Computed values

At the HSE06 ΔSCF level, an O atom (bonded to 1 H at 0.97 Å and 3 Hf at 2.27 to 2.39 Å; bonded to the added H; 2.3 Å into the amorphous HfO2 from the interface) at an O vacancy with added 2 H (charge +4; 0.3 Å into the amorphous HfO2 from the interface) in a stack of amorphous HfO2 on amorphous SiO2 (remark: atoms' shifts narrowly missed their lab check; one small model of the interface; includes a wider rearrangement of the stack; an unsure alignment; the passivant doesn't stay bonded at the defect) shows a core-level O 1s binding-energy shift (relative to the same atom without the defect) of 2.79 eV.
According to r2SCAN meta-GGA, an O atom (bonded to 4 In; 2.80 Å from the defect) at interstitial H (charge -1; as a hydroxyl; nearest metals Ga at 2.5 Å, In at 2.6 Å, In at 2.7 Å, Ga at 2.8 Å and In at 3.5 Å) in a-InGaO (In:Ga = 2:1) (remark: not checked against measurements; a learned potential made the glass; it may ionize in a larger cell; metals trap two of the electrons, and in HSE06 such forms are almost never as stable as charge +1; without the cell's charged background, about 0.2 eV higher per unit of positive charge; with the core hole its sign may differ) has an initial-state O 1s binding-energy shift (relative to its element's mean in the defect-free film) of -0.19 eV and an initial-state O 1s binding-energy shift (relative to the same atom without the defect) of 0.18 eV.
According to r2SCAN+rVV10, a surface O atom (bonded to 3 Ru, and to In of the adsorbate; 0.1 Å above the adsorbate-free surface's top heavy atom) beside the adsorbed product of the step InMe3 → InMe2* + Me* on (0001) face of ruthenium with 25% of its hcp hollows filled by oxygen in a 2×2 superstructure (coverage 0.99 per nm²) (remark: the product may have lower forms) has a shortest bond length O-Ru of 2.07 Å, a longest bond length O-Ru of 2.08 Å and a bond length O-In (to the adsorbate) of 2.15 Å.
At the r2SCAN meta-GGA level, an O atom (bonded to 4 Zn; 3.75 Å from the defect) at an O vacancy holding one H (charge +1; as H on metal; the missing O was bonded to 1 In and 3 Zn; nearest metals Zn at 1.7 Å, In at 1.9 Å, Zn at 2.2 Å, Zn at 2.7 Å and In at 3.3 Å) in a-InZnO (In:Zn = 1:2) (remark: not checked against measurements; a learned potential made the glass; without the cell's charged background, about 0.2 eV higher per unit of positive charge; with the core hole its sign may differ) shows an initial-state O 1s binding-energy shift (relative to its element's mean in the defect-free film) of -0.23 eV and an initial-state O 1s binding-energy shift (relative to the same atom without the defect) of 0.03 eV.
At the RPBE on r2SCAN geometries level, one impact of a neutral 25 eV He atom on (100) surface of silicon, initially bare with p(2×2) buckled dimers, after addition of 13.5 fluorine atoms per square nanometer (incident along the normal, on a line that passes 0.72 Å from F 1.0 Å above the top and 1.81 Å from Si 0.2 Å below the top, slab at 0 K, at the moment of the greatest force on the projectile) (remark: not checked against measurements; one trajectory, not a mean) shows a potential energy (relative to the slab at rest and the projectile far away) of 15.32 eV.
According to DD-PBE0 on HSE06 geometries, a complex of Al incorporated on the Si sublattice and a C-on-Si antisite in 3C-SiC (3C polytype, charge 0, spin 1/2, about Cs symmetry, nucleus: C with 4 C at 1.59 to 1.69 Å, part of the defect, 1.59 Å from the atom with the most spin) has an isotropic ¹³C hyperfine coupling a of -15.6 MHz, an axial ¹³C hyperfine coupling b (A∥ = a + 2b) of 1.35 MHz and a net spin on the atom (in its Voronoi cell) of 0.001 electrons.
At the r2SCAN on HSE06 geometries level, Al on Si's site next to P on Si's site in Si2N2O (Cmc21) (charge +1, spin 1/2, about C1 symmetry, nucleus: O with 2 Si at 1.61 to 1.64 Å, 2.65 Å from the atom with the most spin) (remark: in a test radical the isotropic part was over 25% off the all-electron value) shows an isotropic ¹⁷O hyperfine coupling a of -9.82 MHz and an axial ¹⁷O hyperfine coupling b (A∥ = a + 2b) of -5.24 MHz.
At the r2SCAN meta-GGA level, Y diffusion via vacancies in RuAl (Pm-3m, #221) (on Ru's site, paired with a vacancy of Ru) shows a Bader charge of Y (at the transition state) of 1.37 e, a magnetic moment of Y (at the transition state) of 0 μB, a relaxation volume (at the transition state) of 17.2 Å³, a shortest Y-Al distance (at the transition state) of 2.77 Å and a shortest Y-Ru distance (at the transition state) of 2.88 Å.
According to r2SCAN+rVV10 + harmonic transition-state theory on rescaled rev-vdW-DF2 geometries and vibrations, subsurface O migration toward the (111) surface of Pt (the most weakly bound atom of an adsorbed layer of 4.2 O atoms/nm² (2 per cell), with the others left on the surface, from its most stable site up to 2.15 Å deep to that on the surface) (remark: not checked against measurements) has a log10 of the rate constant in s⁻¹ (200 °C) of 10.7, a log10 of the rate constant in s⁻¹ (300 °C) of 11.1 and a log10 of the rate constant in s⁻¹ (400 °C) of 11.4.
At the HSE06 on r2SCAN geometries level, a Ga atom (bonded to 4 O; 3.83 Å from the defect) at an O vacancy holding one H (charge +1; as H on metal; the missing O was bonded to 1 Ga and 3 Zn; nearest metals Zn at 1.9 Å, Zn at 1.9 Å, Ga at 2.0 Å, Zn at 2.4 Å and Zn at 3.7 Å) in a-GaZnO (Ga:Zn = 1:1) (remark: such values missed their lab check; a learned potential made the glass) shows a quadrupole coupling C_Q of ⁷¹Ga of -14.8 MHz.
At the r2SCAN on HSE06 geometries level, a complex of Nb incorporated on the Hf sublattice and the F interstitial in m-HfO2 (charge +1, spin 1/2, about C1 symmetry) shows a net spin on all the F atoms of 0.10 electrons, a net spin on all the Hf atoms of -0.02 electrons, a net spin on all the Nb atoms of 0.00 electrons and a net spin on all the O atoms of 0.93 electrons.
According to rev-vdW-DF2, atomic H on the Al-terminated NiAl(100) surface (1.5 H atoms/nm², most stable site) has a vibrational frequency of H in the fixed host (lowest of three modes) of 443 cm⁻¹, a vibrational frequency of H in the fixed host (middle of three modes) of 460 cm⁻¹ and a vibrational frequency of H in the fixed host (highest of three modes) of 1755 cm⁻¹.